## (0001) surface of GaN, three quarters of its topmost gallium atoms capped by NH2 and the remainder by NH3, after exchanging 2.9 NH2 per square nanometer for fluorine, surface unit cell of 1.05 nm²
HSE06//r2SCAN+rVV10 results
remark: the polar slab has an unscreened field
valence-band maximum (VBM) of the upper half-slab on the absolute vacuum scale: -6.32 eV
CBM of the slab's upper half vs. vacuum: -2.08 eV

## gas-phase reaction [InMe2(OMe)]2 → 2 InMe2(OMe)
ωB97M-V//PBE0-D3(BJ) results
remark: not checked against measurements
Δ_dissH(298 K): 208.1 kJ mol⁻¹
Gibbs energy change on reaction at 298 K and 1 bar: 148 kJ mol⁻¹
Gibbs energy change on reaction at 500 K and 1 bar: 107 kJ mol⁻¹
Gibbs energy change on reaction at 700 K and 1 bar: 66 kJ mol⁻¹

## the reaction cod* + O* → cyclo[CCH2CH2CHCHCH2CH2CH]* + OH* on Ir(211), cod: 1,5-cyclooctadiene
harmonic transition-state theory on optB88-vdW//rev-vdW-DF2 results
remark: the same calculation in rev-vdW-DF2 missed its lab check on barriers
log10 of the forward rate constant in s⁻¹ at 200 °C, per site at unit coverages: -2.7
log10 of the forward rate constant in s⁻¹ at 300 °C, per site at unit coverages: 0.1
log10 of the forward rate constant in s⁻¹ at 400 °C, per site at unit coverages: 2.1
log10 of the reverse rate coefficient in s⁻¹ per surface site at 300 °C, for unit coverages of the reacting species: -0.3

## amorphous In2O3, O atom (bonded to 3 In; 2.70 Å from the defect) at interstitial H (charge -1; as H on metal; nearest metals In at 1.8 Å, In at 2.2 Å, In at 2.8 Å, In at 3.4 Å and In at 3.5 Å)
LAK on r2SCAN geometries results
remark: such values missed their lab check; a learned potential made the glass; usually not the lowest form at this charge
electric quadrupole coupling constant C_Q of the O-17 nucleus: 3.63 MHz

## isolated Rb⁰–Bi⁰ atom pair, zero of energy at infinitely separated atoms, lowest electronic state obtained
scalar-relativistic r2SCAN results
remark: not checked against measurements
pair interaction energy at an interatomic distance of 0.8 Å: 721.9 eV
pair interaction energy at an interatomic distance of 0.9 Å: 450.4 eV
pair interaction energy at an interatomic distance of 1 Å: 289.5 eV

## bare TiN(100) surface, surface Ti atom (bonded to 5 N, and to C of the adsorbate; 0.1 Å above the adsorbate-free surface's top heavy atom) beside intact adsorbed W(CO)6, θ = 0.86 nm⁻²
r2SCAN ΔSCF on r2SCAN+rVV10 geometries results
remark: its lab check passed, but had no case like this; its calibration, in a metal, may not carry over
Ti 2p3/2 core-level binding energy (CLBE, Fermi-level reference, aligned to one measured peak): 454.70 eV

## molybdenite (molybdenum disulfide) (space group P63/mmc), barium substituting for molybdenum
r2SCAN+rVV10 with HSE06 band edges results
remark: not converged with the cell's size
(-/0) level relative to the valence band maximum: 0.35 eV
(-/0) level's depth below the conduction band minimum: 1.12 eV

## isolated Kr⁰–Pd⁰ atom pair, in the lowest electronic state located
scalar-relativistic r2SCAN results
gap from the lowest to the next electron configuration found with the atoms 0.35 Å apart: 0.66 eV
gap from the lowest to the next electron configuration found with the atoms 0.4 Å apart: 0.78 eV
gap from the lowest to the next electron configuration found with the atoms 0.45 Å apart: 0.88 eV
gap from the lowest to the next electron configuration found with the atoms 0.7 Å apart: 0.91 eV